Calculations on a MoCo8(001) slab (I4/mmm, tetragonal) (thickness t = 3.5 Å) with HSE12s yield a D(E) averaged from about 0.2 eV below to about 0.2 eV above EF of 0.170 states/eV per atom, a spin polarization near EF of 41.21 % and a max. atomic spin moment ms of 2.360 μ_B.
With N12, we obtain for the (110) surface of Sc2IrPt (P4/mmm) (6.8 Å film) (remark: doubtful) a D(E) averaged from about 0.2 eV below to about 0.2 eV above EF of 0.640 states/eV per atom.
Calculations on Ti2TaW2Mo4 (C2/m) with GAM yield a D(E) averaged from about 0.2 eV below to about 0.2 eV above EF of 0.817 states/eV per atom.
Calculations on Nb2W (I4/mmm, tetragonal) with DFT (LDA) yield a D(E) averaged from about 0.2 eV below to about 0.2 eV above EF of 0.963 states/eV per atom and a mean Fermi velocity ⟨vF⟩ of 5.284 10⁵ m/s.
With HISS, we obtain for a MnNi5Zn6(001) slab (Immm, orthorhombic) (thickness t = 11.3 Å) a D(E) averaged from about 0.2 eV below to about 0.2 eV above EF of 0.259 states/eV per atom, a spin polarization near EF of -7.09 % and a max. atomic spin moment ms of 4.161 μ_B.
With WC, we obtain for a SrCaAuAl(010) slab (Amm2, orthorhombic) (thickness t = 8.7 Å) a D(E) averaged from about 0.2 eV below to about 0.2 eV above EF of 0.821 states/eV per atom.
Calculations on AgSbSe3 (C2/m, monoclinic) with r²SCAN+SOC yield a D(E) averaged from about 0.2 eV below to about 0.2 eV above EF of 0.514 states/eV per atom.
Calculations on Heusler TbPd2Sn with hybrid DFT (HSE06) yield a D(E) averaged from about 0.2 eV below to about 0.2 eV above EF of 0.401 states/eV per atom, a spin polarization near EF of -0.14 % and a max. atomic spin moment ms of 6.047 μ_B.
With DFT-PBEsol, we obtain for Rb2TcCl2Br4 (I4/mmm, tetragonal) a D(E) averaged from about 0.2 eV below to about 0.2 eV above EF of 1.262 states/eV per atom, a Hill-averaged shear modulus GH of 7.05 GPa, a Hill Young's modulus EH of 18.30 GPa, a single-crystal elastic constant C11 of 27.05 GPa, a single-crystal elastic constant C12 of 7.16 GPa and a single-crystal elastic constant C13 of 11.62 GPa.
With DFT (LDA), we obtain for a film with its surfaces parallel to the (001) planes of iron(II) fluoride (~10 Å thick, outermost F replaced by H) a D(E) averaged from about 0.2 eV below to about 0.2 eV above EF of 0.451 states/eV per atom, a spin polarization near EF of -77.75 % and a max. atomic spin moment ms of 3.651 μ_B.
With DFT (LDA), we obtain for a ZrAg2(100) slab (I4/mmm, tetragonal) (thickness t = 3.5 Å) a D(E) averaged from about 0.2 eV below to about 0.2 eV above EF of 0.722 states/eV per atom.
Calculations on an AuCu3-type YTl3(111) slab (thickness t = 8.1 Å) with DFT (LDA) (remark: doubtful) yield a D(E) averaged from about 0.2 eV below to about 0.2 eV above EF of 0.718 states/eV per atom.
With r²SCAN+SOC, we obtain for a La2AuAl6Ge4(10-11) slab (R-3m, rhombohedral) (thickness t = 11.0 Å) (remark: doubtful) a D(E) averaged from about 0.2 eV below to about 0.2 eV above EF of 0.335 states/eV per atom.
With rev-vdW-DF2, we obtain for a B19 VPt(001) slab (Pmma, orthorhombic) (thickness t = 19.0 Å) a D(E) averaged from about 0.2 eV below to about 0.2 eV above EF of 1.107 states/eV per atom.
Calculations on SrAg2GaSi (I4mm, tetragonal) with rev-vdW-DF2 yield a D(E) averaged from about 0.2 eV below to about 0.2 eV above EF of 0.380 states/eV per atom.
With DFT (LDA), we obtain for a SiSn(001) slab (I2_13, cubic) (14.3 Å film with H-terminated surfaces) a D(E) averaged from about 0.2 eV below to about 0.2 eV above EF of 0.178 states/eV per atom.
Calculations on a Ta4Mo(0001) slab (R-3m, rhombohedral) (thickness t = 14.1 Å) with WC yield a D(E) averaged from about 0.2 eV below to about 0.2 eV above EF of 1.249 states/eV per atom.
With DFT-PBEsol, we obtain for a WRu5(10-10) slab (P-62m, hexagonal) (thickness t = 4.1 Å) a D(E) averaged from about 0.2 eV below to about 0.2 eV above EF of 1.283 states/eV per atom.
With DFT-PBEsol, we obtain for a ScRhAs(001) slab (Pnma, orthorhombic) (thickness t = 7.5 Å) a D(E) averaged from about 0.2 eV below to about 0.2 eV above EF of 0.712 states/eV per atom.
Calculations on a La4AgZn2Al(10-10) slab (R-3m, rhombohedral) (thickness t = 4.6 Å) with r²SCAN+SOC yield a D(E) averaged from about 0.2 eV below to about 0.2 eV above EF of 1.147 states/eV per atom.
With DFT-PBEsol, we obtain for a Ni3Sn2Sb2(010) slab (Cm, monoclinic) (thickness t = 6.0 Å) a D(E) averaged from about 0.2 eV below to about 0.2 eV above EF of 0.611 states/eV per atom.
Calculations on a film with its surfaces parallel to the (0001) planes of Sc2Ni6Si (≈11-Å-thick layer with the outermost Ni substituted by Pd, indices in the ordered crystal's lattice basis) with DFT-PBEsol yield a D(E) averaged from about 0.2 eV below to about 0.2 eV above EF of 0.497 states/eV per atom.
Calculations on the (100) surface of CrB-type YGe (Cmcm) (10.6 Å film) with DFT-PBEsol yield a D(E) averaged from about 0.2 eV below to about 0.2 eV above EF of 0.755 states/eV per atom.
With DFT-PBEsol, we obtain for a HfTiNi2Si2(100) slab (Pmn2_1, orthorhombic) (thickness t = 7.4 Å) a D(E) averaged from about 0.2 eV below to about 0.2 eV above EF of 0.930 states/eV per atom.